First-principles data

lithium and yttrium co-doped ZnO, rocksalt phase, at 16.7% and 16.7% of the cation sites, respectively, zero pressure, one Zn32Li8Y8O48 SQS by r2SCAN+rVV10 => effective coordination number around Zn 5.7, mean Zn bond length 2.135 Å, effective coordination number around Y 5.8, mean Y bond length 2.233 Å, effective coordination number around Li 4.8, mean Li bond length 2.132 Å
wurtzite-type ZnO containing Sc at 8.33% of cation sites and charge-balancing cation vacancies at 4.17% of cation sites, zero pressure, one Zn42Sc4O48 SQS by r2SCAN+rVV10 => effective coordination number around Zn 4.0, mean Zn bond length 1.967 Å, effective coordination number around Sc 4.1, mean Sc bond length 2.012 Å, effective coordination number around O 3.8, mean O bond length 1.970 Å
wurtzite-type ZnO containing Al at 4.17% of cation sites and charge-balancing cation vacancies at 2.08% of cation sites, zero pressure, one Zn45Al2O48 SQS by r2SCAN+rVV10 => effective coordination number around Zn 4.0, mean Zn bond length 1.965 Å, effective coordination number around Al 4.0, mean Al bond length 1.778 Å, effective coordination number around O 3.9, mean O bond length 1.952 Å
wurtzite-type ZnO containing Zr at 2.08% of cation sites and charge-balancing cation vacancies at 2.08% of cation sites, zero pressure, one Zn46ZrO48 SQS by r2SCAN+rVV10 => effective coordination number around Zn 4.0, mean Zn bond length 1.966 Å, effective coordination number around Zr 4.4, mean Zr bond length 2.032 Å, effective coordination number around O 3.9, mean O bond length 1.968 Å